Simulation summary

monoclinic HfO2 in P21/c, La on Hf's site next to W on Hf's site, charge -2, spin 3/2, about C1 symmetry, nucleus: O with 3 Hf at 2.03 to 2.13 Å, 2.86 Å from the atom with the most spin by DFT-HSE06 -> smallest-magnitude principal value of the ¹⁷O hyperfine tensor -6.04 MHz, intermediate-magnitude principal value of the ¹⁷O hyperfine tensor -6.21 MHz, largest-magnitude principal value of the ¹⁷O hyperfine tensor -10.1 MHz, A_iso^core(¹⁷O) 0.78 MHz
HfSiO4 in I41/amd, B on Si's site next to P on Si's site, charge -1, spin 1/2, about C1 symmetry, nucleus: O with 1 P at 1.60 Å and 2 Hf at 2.21 to 2.28 Å, 1.6 Å from the atom with the most spin by DFT-HSE06 (remark: this charge is never the stable one) -> smallest-magnitude principal value of the ¹⁷O hyperfine tensor -11.6 MHz, intermediate-magnitude principal value of the ¹⁷O hyperfine tensor -11.9 MHz, largest-magnitude principal value of the ¹⁷O hyperfine tensor -23.3 MHz, A_iso^core(¹⁷O) 2.32 MHz
monoclinic zirconium(IV) oxide, point defect Rh_Zr, charge 0, spin 1/2, about C1 symmetry, nucleus: O with 1 Rh at 2.07 Å and 3 Zr at 2.17 to 2.29 Å, 2.07 Å from the atom with the most spin by DFT-HSE06 -> smallest-magnitude principal value of the ¹⁷O hyperfine tensor 2.56 MHz, intermediate-magnitude principal value of the ¹⁷O hyperfine tensor 3.98 MHz, largest-magnitude principal value of the ¹⁷O hyperfine tensor -5.87 MHz, A_iso^core(¹⁷O) 1.13 MHz
MgO in Fm-3m, N on O's site next to a vacancy of Mg, charge +1, spin 1, about Cs symmetry, nucleus: O with 1 N at 1.30 Å and 4 Mg at 2.16 to 2.45 Å, 1.3 Å from the atom with the most spin by DFT-HSE06 -> smallest-magnitude principal value of the ¹⁷O hyperfine tensor 15.4 MHz, intermediate-magnitude principal value of the ¹⁷O hyperfine tensor -27.1 MHz, largest-magnitude principal value of the ¹⁷O hyperfine tensor -40.1 MHz, A_iso^core(¹⁷O) 25.3 MHz
rutile GeO2 in P42/mnm, Tc on Ge's site, charge -1, spin 1, about D2h symmetry, nucleus: O with 3 Ge at 1.87 to 1.92 Å, 3.94 Å from the atom with the most spin, mean of 8 alike by DFT-HSE06 -> smallest-magnitude principal value of the ¹⁷O hyperfine tensor -1.02 MHz, intermediate-magnitude principal value of the ¹⁷O hyperfine tensor -1.07 MHz, largest-magnitude principal value of the ¹⁷O hyperfine tensor -1.81 MHz, A_iso^core(¹⁷O) 0.07 MHz
alpha-aluminum(III) oxide, N_O-Ca_Al complex, charge +1, spin 1/2, about C1 symmetry, nucleus: O with 3 Al at 1.85 to 2.13 Å, 2.18 Å from the atom with the most spin by DFT-HSE06 (remark: this charge is never the stable one) -> smallest-magnitude principal value of the ¹⁷O hyperfine tensor -54.6 MHz, intermediate-magnitude principal value of the ¹⁷O hyperfine tensor -55.4 MHz, largest-magnitude principal value of the ¹⁷O hyperfine tensor -182 MHz, A_iso^core(¹⁷O) 34.9 MHz
quartz (silicon(IV) oxide) in P3₂21, trigonal, S_O-As_Si complex, charge 0, spin 1/2, about C1 symmetry, nucleus: O with 2 Si at 1.61 Å, 6.27 Å from the atom with the most spin by DFT-HSE06 -> smallest-magnitude principal value of the ¹⁷O hyperfine tensor -3.63 MHz, intermediate-magnitude principal value of the ¹⁷O hyperfine tensor -3.75 MHz, largest-magnitude principal value of the ¹⁷O hyperfine tensor -8.33 MHz, A_iso^core(¹⁷O) 1.09 MHz
ordered Hf₀.₅Zr₀.₅O₂ in Pc, monoclinic, point defect Cr_Hf, polar orthorhombic phase, Hf and Zr in alternate (001) planes, charge -2, spin 2, about C1 symmetry, nucleus: O with 1 Cr at 2.05 Å, 1 Hf at 2.07 Å and 1 Zr at 2.07 Å, 2.05 Å from the atom with the most spin by DFT-HSE06 -> smallest-magnitude principal value of the ¹⁷O hyperfine tensor 1.76 MHz, intermediate-magnitude principal value of the ¹⁷O hyperfine tensor 2.14 MHz, largest-magnitude principal value of the ¹⁷O hyperfine tensor 3.07 MHz, A_iso^core(¹⁷O) -0.15 MHz